Simulation summary

r²SCAN gives Tl$_2$Au (No. 140) (remark: metallic, and in good metals electrons carry most of the heat) a B/G of 6.04, a longitudinal sound velocity of 2.06 km s⁻¹, a sound velocity v$_T$ (shear mode) of 0.76 km s⁻¹, a Debye-averaged speed of sound of 0.86 km s⁻¹, a Debye temperature θ$_D$ of 87 K and a minimum lattice thermal conductivity of 0.23 W m⁻¹ K⁻¹. r2SCAN+rVV10 predicts that Bi$_2$Y$_2$La (No. 127) (remark: metallic, and in good metals electrons carry most of the heat) has a B/G of 1.55, a longitudinal sound velocity of 3.71 km s⁻¹, a sound velocity v$_T$ (shear mode) of 2.18 km s⁻¹, a Debye-averaged speed of sound of 2.42 km s⁻¹, a Debye temperature θ$_D$ of 230 K and a minimum lattice thermal conductivity of 0.46 W m⁻¹ K⁻¹. r2SCAN+rVV10 predicts that MnBiSe$_2$Br (No. 62) has a B/G of 1.78, a longitudinal sound velocity of 3.31 km s⁻¹, a sound velocity v$_T$ (shear mode) of 1.87 km s⁻¹, a Debye-averaged speed of sound of 2.08 km s⁻¹, a Debye temperature θ$_D$ of 211 K and a minimum lattice thermal conductivity of 0.45 W m⁻¹ K⁻¹. r²SCAN gives Hf2CrRh (P4/mmm) (remark: metallic, and in good metals electrons carry most of the heat) a B/G of 2.11, a longitudinal sound velocity of 4.58 km s⁻¹, a sound velocity v$_T$ (shear mode) of 2.46 km s⁻¹, a Debye-averaged speed of sound of 2.75 km s⁻¹, a Debye temperature θ$_D$ of 319 K and a minimum lattice thermal conductivity of 0.80 W m⁻¹ K⁻¹. r²SCAN predicts that Zn$_5$Ba$_3$ (No. 194) (remark: metallic, and in good metals electrons carry most of the heat) has a B/G of 2.28, a longitudinal sound velocity of 3.01 km s⁻¹, a sound velocity v$_T$ (shear mode) of 1.58 km s⁻¹, a Debye-averaged speed of sound of 1.77 km s⁻¹, a Debye temperature θ$_D$ of 174 K and a minimum lattice thermal conductivity of 0.38 W m⁻¹ K⁻¹. r²SCAN gives Li$_5$NCl$_2$ (No. 166) a B/G of 1.35, a longitudinal sound velocity of 6.60 km s⁻¹, a sound velocity v$_T$ (shear mode) of 4.03 km s⁻¹, a Debye-averaged speed of sound of 4.45 km s⁻¹, a Debye temperature θ$_D$ of 556 K and a minimum lattice thermal conductivity of 1.4 W m⁻¹ K⁻¹. r²SCAN predicts that Ga$_4$La$_3$Si$_6$ (No. 164) (remark: metallic, and in good metals electrons carry most of the heat) has a B/G of 2.96, a longitudinal sound velocity of 4.62 km s⁻¹, a sound velocity v$_T$ (shear mode) of 2.23 km s⁻¹, a Debye-averaged speed of sound of 2.50 km s⁻¹, a Debye temperature θ$_D$ of 267 K and a minimum lattice thermal conductivity of 0.65 W m⁻¹ K⁻¹. r²SCAN gives K2Cu(CO3)2 (Fdd2) a B/G of 2.55, a longitudinal sound velocity of 4.57 km s⁻¹, a sound velocity v$_T$ (shear mode) of 2.32 km s⁻¹, a Debye-averaged speed of sound of 2.60 km s⁻¹, a Debye temperature θ$_D$ of 321 K and a minimum lattice thermal conductivity of 0.88 W m⁻¹ K⁻¹.